Within MACE-MPA-0+D3(BJ) (machine-learned potential), Sb2SO6 (space group C2/c) is found to have an incompressibility of 37 GPa.
Mo3As2P (space group #155) was studied in PBEsol, where its incompressibility equals 213 GPa.
ZrSi2C3 (space group I-4m2) was studied in PET-OMAD-S (machine-learned potential) (remark: doubtful: the cell is unstable against strain in DFT), where its incompressibility equals 181 GPa.
PtSiS (space group #29) was studied in PET-MAD-S 1.6 (machine-learned potential), where its incompressibility equals 138 GPa.
Within PET-OMAD-S (machine-learned potential), Ru6MoTi (space group #123) is found to have an incompressibility of 272 GPa.
Within PET-MAD-S 1.6 (machine-learned potential), ordered AgAl0.5In0.5 (space group #160) is found to have an incompressibility of 67 GPa.
Within PBE0-1/3, AlGa2AsS3 (space group #8) is found to have an incompressibility of 46 GPa.
MgScAgNi (space group F-43m) was studied in PET-OMat-S (machine-learned potential), where its incompressibility equals 85 GPa.
Within MACE-MPA-0 (machine-learned potential), CuRhTi (space group #15) is found to have an incompressibility of 172 GPa.
Within PBEsol, GaCu6Hf (space group #123) is found to have an incompressibility of 146 GPa.
Zn3AgIr2 (space group #65) was studied in PET-OMAD-S (machine-learned potential), where its incompressibility equals 181 GPa.
Na2LiAu3C6 (space group R32) was studied in SevenNet-l3i5+D3(BJ) (machine-learned potential), where its incompressibility equals 41 GPa.
Cu2TiPt (space group #65) was studied in PET-OMat-S (machine-learned potential), where its incompressibility equals 158 GPa.
Al2AsPSe8 (space group #5) was studied in rVV10, where its incompressibility equals 21 GPa.
Ga2MgS4 (space group #111) was studied in PET-OMat-S (machine-learned potential), where its incompressibility equals 45 GPa.
Within rVV10, TlAuBr4 (space group #12) is found to have an incompressibility of 18 GPa.